{"formula": "bare Si(100) p(2x2) slab with tilted dimers", "case": "one impact of a neutral 25 eV Br atom, normal incidence, impact parameter 1.79 Å to a topmost Si and 0.84 Å to a second Si 1.4 Å below the top, T = 0 K", "xc": "RPBE molecular dynamics", "remark": "not checked against measurements; one trajectory, not a mean", "relaxed depth of the Br that stays (below the host's highest atom, negative above it) [Å]": -1.4, "number of the slab's bonds left broken (between the atoms that remain, after relaxing)": 4, "number of new bonds in the slab (between the atoms that remain, after relaxing)": 7}